r2SCAN+rVV10 run on Cu5InO4 (P2/c) finished: volumetric mass density = 6.59 g/cc, decomposition energy ΔEd (compound minus competing phases) = 77 meV/atom, cohesive energy per atom = 4.27 eV/atom
r2SCAN run on Fe3CoGe4 (R3) finished: volumetric mass density = 8.47 g/cc, decomposition energy ΔEd (compound minus competing phases) = 161 meV/atom, cohesive energy per atom = 4.20 eV/atom, total density of states (TDOS) at EF = 0.38 per eV per atom
r2SCAN run on TiRu₂ (#2) finished: volumetric mass density = 9.78 g/cc, decomposition energy ΔEd (compound minus competing phases) = 46 meV/atom, cohesive energy per atom = 6.27 eV/atom, total density of states (TDOS) at EF = 0.46 per eV per atom
r2SCAN+U run on Mo₁₉O₄₉ (#1) finished: volumetric mass density = 3.46 g/cc
r2SCAN run on MoN (Cmc21) finished: volumetric mass density = 9.07 g/cc, cohesive energy per atom = 5.73 eV/atom, total density of states (TDOS) at EF = 0.347 per eV per atom [measured: MoN (hexagonal): density 9.18 g/cm³ (theoretical (full) density)]
r2SCAN run on HfZrCo₄Si₂ (#123) finished: volumetric mass density = 8.90 g/cc, decomposition energy ΔEd (compound minus competing phases) = 85 meV/atom, cohesive energy per atom = 5.59 eV/atom, total density of states (TDOS) at EF = 0.18 per eV per atom
r2SCAN run on YCu₃O₆ (#12) finished: volumetric mass density = 5.44 g/cc, decomposition energy ΔEd (compound minus competing phases) = 77 meV/atom, cohesive energy per atom = 4.70 eV/atom
r2SCAN run on MgV₂S₃ (#194) finished: volumetric mass density = 3.73 g/cc, decomposition energy ΔEd (compound minus competing phases) = 42 meV/atom, cohesive energy per atom = 4.72 eV/atom